Calculated properties

amorphous Ga-Zn oxide (Ga:Zn = 1:1), Ga atom (bonded to 4 O; 3.84 Å from the defect) at interstitial H (charge +1; as a hydroxyl; nearest metals Ga at 2.4 Å, Zn at 2.6 Å, Ga at 3.2 Å, Zn at 3.4 Å and Zn at 3.6 Å)
functional: DFT (r2SCAN)
remark: such values missed their lab check; a learned potential made the glass; includes a lasting rearrangement of the glass; the sign means little, as η is near 1
⁷¹Ga C_Q: 5.6 MHz
asymmetry parameter of the nuclear quadrupole interaction: 0.90

a-Ga-Zn-O (cation ratio Ga:Zn = 5:1), Ga atom (neighbours O at 1.84, 1.85 and 1.86 Å; H at 1.58 Å; nearest metal Ga at 3.00 Å; 1.58 Å from the defect) at interstitial H (charge -1; as H on metal; nearest metals Ga at 1.6 Å, Zn at 1.9 Å, Ga at 3.0 Å, Ga at 3.2 Å and Ga at 3.2 Å)
functional: DFT (r2SCAN)
remark: such values missed their lab check; a learned potential made the glass; usually not the lowest form at this charge
⁷¹Ga C_Q: -5.2 MHz
asymmetry parameter of the nuclear quadrupole interaction: 0.88

a-In-Ga-O (cation ratio In:Ga = 1:5), Ga atom (bonded to 4 O; 3.05 Å from the defect) at an O vacancy with one H 3.2 Å away (charge -1; as H on metal; the missing O was bonded to 3 Ga; the metals nearest to the vacant site are Ga at 1.6 Å, In at 1.8 Å, Ga at 2.1 Å, Ga at 3.1 Å and Ga at 3.4 Å)
functional: LAK on r2SCAN geometries
remark: such values missed their lab check; a learned potential made the glass; metals trap two of the electrons, and in HSE06 such forms are almost never as stable as charge +1
⁷¹Ga C_Q: -24.0 MHz